Simulation summary

We ran LDA on CdV2S6 (C2/m) (remark: doubtful: it includes the strain energy of another functional's geometry) and found that its ΔEf is -0.7 eV per atom.

When Ba2IrCuO6 (Fm-3m) is calculated with GGA-PBEsol, the ΔEf is -1.6 eV per atom.